compound; case; functional; remark; result
ligand exchange reaction [Co(H2O)6]²⁺ + C3H3NS → [Co(C3H3NS)(H2O)5]²⁺ + H2O in water; ligand, in any protonation state: thiazole; PBE0-D3(BJ)/SMD//B3LYP-D4 with no outer waters; "the same calculation in ωB97M-V/SMD missed its lab check; the method's mean absolute error on like measurements is 8.8 log units"; log10 K_assoc at T = 25 °C 1.6
the aqueous equilibrium [Sc(HO2)2(H2O)4]⁺ + HO2⁻ ⇌ [Sc(HO2)3(H2O)3] + H2O; ligand, in any protonation state: peroxide; ωB97M-V/SMD//B3LYP-D4 with no outer waters; "this method missed its lab check; the method's mean absolute error on like measurements is 8.1 log units"; "log10 K_assoc at T = 25 °C 10.5; standard Gibbs free energy of reaction at 25 °C -59.8 kJ/mol"
aqueous equilibrium [Al(H2O)6]³⁺ + P2O7⁴⁻ ⇌ [Al(HP2O7)(OH)(H2O)3]⁻ + 2 H2O; ligand, in any protonation state: pyrophosphate; ωB97M-V/SMD//B3LYP-D4 with 12 explicit outer waters; "this method missed its lab check; the method's mean absolute error on like measurements is 1.8 log units"; "log10 K_assoc at T = 25 °C 15.0; standard Gibbs free energy of reaction at 25 °C -85.7 kJ/mol"
aqueous complexation reaction [Fe(H2O)6]³⁺ + C2H3O3⁻ = [Fe(C2H3O3)(H2O)4]²⁺ + 2 H2O; ligand, in any protonation state: glycolate; PBE0-D3(BJ)/SMD//B3LYP-D4 with no outer waters; "the same calculation in ωB97M-V/SMD missed its lab check; the method's mean absolute error on like measurements is 8.8 log units"; log10 K_assoc at T = 25 °C 14.7
aqueous equilibrium [ZnF3(H2O)2]⁻ + F⁻ ⇌ [ZnF4]²⁻ + 2 H2O; -; ωB97M-V/C-PCM//B3LYP-D4 with no outer waters; the same calculation in ωB97M-V/SMD missed its lab check; log10 K_assoc at T = 25 °C 10.8
the aqueous equilibrium [Ga(H2O)6]³⁺ + N2H4 ⇌ [Ga(N2H5)(OH)(H2O)4]³⁺ + H2O; ligand, in any protonation state: hydrazine; ωB97M-V/SMD//B3LYP-D4 with no outer waters; "this method missed its lab check; the method's mean absolute error on like measurements is 8.1 log units"; "log10 K_assoc at T = 25 °C 7.0; standard Gibbs free energy of reaction at 25 °C -39.7 kJ/mol"
the aqueous equilibrium [Co(H2O)6]³⁺ + C3H2O4²⁻ ⇌ [Co(C3H2O4)(H2O)4]⁺ + 2 H2O; ligand, in any protonation state: malonate; ωB97M-V/SMD//B3LYP-D4 with 12 explicit outer waters; "this method missed its lab check; the method's mean absolute error on like measurements is 1.8 log units; a structure keeps a stray imaginary mode"; "log10 K_assoc at T = 25 °C 14.2; standard Gibbs free energy of reaction at 25 °C -80.9 kJ/mol"
aqueous complexation reaction [Co(H2O)6]³⁺ + C2H4NO2⁻ = [Co(C2H4NO2)(H2O)4]²⁺ + 2 H2O; ligand, in any protonation state: glycinate; DLPNO-CCSD(T)/CBS//B3LYP-D4 plus ωB97M-V/SMD solvation with no outer waters; "the same calculation in ωB97M-V/SMD missed its lab check; the method's mean absolute error on like measurements is 9.5 log units"; log10 K_assoc at T = 25 °C 35.8
reaction [Zn(H2O)6]²⁺ + C2O4²⁻ ⇌ [Zn(C2O4)(H2O)4] + 2 H2O in aqueous solution; ligand, in any protonation state: oxalate; PBE0-D3(BJ)/SMD//B3LYP-D4 with no outer waters; "the same calculation in ωB97M-V/SMD missed its lab check; the method's mean absolute error on like measurements is 8.8 log units"; log10 K_assoc at T = 25 °C 13.0
ligand exchange reaction [Zn(NH3)(H2O)5]²⁺ + NH3 → [Zn(NH3)2(H2O)4]²⁺ + H2O in water; -; ωB97M-V/SMD//B3LYP-D4 with 12 explicit outer waters plus a DLPNO-CCSD(T) correction found without them; "the same calculation in ωB97M-V/SMD missed its lab check; the method's mean absolute error on like measurements is 2.3 log units"; log10 K_assoc at T = 25 °C 3.4
[Fe(H2O)6]²⁺ + NO3⁻ = [Fe(NO3)(H2O)5]⁺ + H2O (aqueous); ligand, in any protonation state: nitrate; ωB97M-V/C-PCM//B3LYP-D4 with no outer waters; the same calculation in ωB97M-V/SMD missed its lab check; log10 K_assoc at T = 25 °C 3.6
the aqueous equilibrium [In(H2O)6]³⁺ + CO3²⁻ ⇌ [In(HCO3)(OH)(H2O)4]⁺ + H2O; ligand, in any protonation state: carbonate; ωB97M-V/SMD//B3LYP-D4 with no outer waters; "this method missed its lab check; the method's mean absolute error on like measurements is 8.1 log units"; "log10 K_assoc at T = 25 °C 27.3; standard Gibbs free energy of reaction at 25 °C -155.9 kJ/mol"
aqueous complexation reaction [Ru(H2O)6]³⁺ + C5H10NO2S⁻ = [Ru(C5H10NO2S)(H2O)3]²⁺ + 3 H2O; ligand, in any protonation state: L-methioninate; PBE0-D3(BJ)/SMD//B3LYP-D4 with no outer waters; "the same calculation in ωB97M-V/SMD missed its lab check; the method's mean absolute error on like measurements is 8.8 log units"; log10 K_assoc at T = 25 °C 41.9
ligand-exchange equilibrium [Au(H2O)4]³⁺ + C3H2O4²⁻ ⇄ [Au(C3H3O4)(OH)(H2O)2]⁺ + H2O in aqueous medium; ligand, in any protonation state: malonate; r2SCAN-D4/SMD//B3LYP-D4 with 12 explicit outer waters; "the same calculation in ωB97M-V/SMD missed its lab check; the method's mean absolute error on like measurements is 1.9 log units"; log10 K_assoc at T = 25 °C 13.9
[Zn(H2O)6]²⁺ + C3H6NO3⁻ = [Zn(C3H6NO3)(H2O)4]⁺ + 2 H2O (aqueous); ligand, in any protonation state: L-serinate; LC-ωPBE-D3(BJ)/SMD//B3LYP-D4 with no outer waters; "the same calculation in ωB97M-V/SMD missed its lab check; the method's mean absolute error on like measurements is 8.8 log units"; log10 K_assoc at T = 25 °C 13.3
[Pt(H2O)4]²⁺ + C3H3N2⁻ = [Pt(C3H4N2)(OH)(H2O)2]⁺ + H2O (aqueous); ligand, in any protonation state: imidazole; r2SCAN-D4/SMD//B3LYP-D4 with no outer waters; "the same calculation in ωB97M-V/SMD missed its lab check; the method's mean absolute error on like measurements is 8.8 log units"; log10 K_assoc at T = 25 °C 37.1
[Ni(H2O)6]²⁺ + CH3O3S⁻ = [Ni(CH3O3S)(H2O)5]⁺ + H2O (aqueous); ligand, in any protonation state: methanesulfonate; PBE0-D3(BJ)/SMD//B3LYP-D4 with 12 explicit outer waters; "the same calculation in ωB97M-V/SMD missed its lab check; the method's mean absolute error on like measurements is 2.2 log units"; log10 K_assoc at T = 25 °C 3.7
reaction [Co(H2O)6]³⁺ + C2H7NO ⇌ [Co(C2H7NO)(H2O)4]³⁺ + 2 H2O in aqueous solution; ligand, in any protonation state: ethanolamine; ωB97M-V/SMD//B3LYP-D4 with 12 explicit outer waters plus a DLPNO-CCSD(T) correction found without them; "the same calculation in ωB97M-V/SMD missed its lab check; the method's mean absolute error on like measurements is 2.3 log units"; log10 K_assoc at T = 25 °C 14.1
the aqueous equilibrium [Hg(NH3)5]²⁺ + NH3 ⇌ [Hg(NH3)6]²⁺; -; DLPNO-CCSD(T)/CBS//B3LYP-D4 plus ωB97M-V/SMD solvation with no outer waters; "the same calculation in ωB97M-V/SMD missed its lab check; the method's mean absolute error on like measurements is 9.5 log units"; log10 K_assoc at T = 25 °C -3.5
[Cu(H2O)4]⁺(aq) + C3H6NO2⁻(aq) ⇌ [Cu(C3H6NO2)(H2O)](aq) + 3 H2O; ligand, in any protonation state: β-alaninate; DLPNO-CCSD(T)/CBS//B3LYP-D4 plus ωB97M-V/SMD solvation with no outer waters; "the same calculation in ωB97M-V/SMD missed its lab check; the method's mean absolute error on like measurements is 9.5 log units"; log10 K_assoc at T = 25 °C 14.6
ligand exchange reaction [Cu(H2O)6]²⁺ + C2H3N3 → [Cu(C2H3N3)(H2O)5]²⁺ + H2O in water; ligand, in any protonation state: 1,2,4-triazole; ωB97M-V/SMD//B3LYP-D4 with 12 explicit outer waters; "this method missed its lab check; the method's mean absolute error on like measurements is 1.8 log units"; "log10 K_assoc at T = 25 °C 3.3; standard Gibbs free energy of reaction at 25 °C -18.9 kJ/mol"
[Sn(H2O)5]²⁺ + C5H7O2⁻ = [Sn(C5H7O2)(H2O)2]⁺ + 3 H2O (aqueous); ligand, in any protonation state: acetylacetonate; ωB97M-V/C-PCM//B3LYP-D4 with no outer waters; the same calculation in ωB97M-V/SMD missed its lab check; log10 K_assoc at T = 25 °C 26.9
the aqueous equilibrium [Cu(H2O)6]²⁺ + C4H4O5²⁻ ⇌ [Cu(C4H4O5)(H2O)5] + H2O; ligand, in any protonation state: L-malate; ωB97M-V/SMD//B3LYP-D4 with 12 explicit outer waters; "this method missed its lab check; the method's mean absolute error on like measurements is 1.8 log units"; "log10 K_assoc at T = 25 °C 8.4; standard Gibbs free energy of reaction at 25 °C -48.1 kJ/mol"
reaction of [In(H2O)6]³⁺ with H2PO2⁻ in water to give [In(H2PO2)(H2O)5]²⁺ and H2O; ligand, in any protonation state: hypophosphite; DLPNO-CCSD(T)/CBS//B3LYP-D4 plus ωB97M-V/SMD solvation with no outer waters; "the same calculation in ωB97M-V/SMD missed its lab check; the method's mean absolute error on like measurements is 9.5 log units"; log10 K_assoc at T = 25 °C 12.4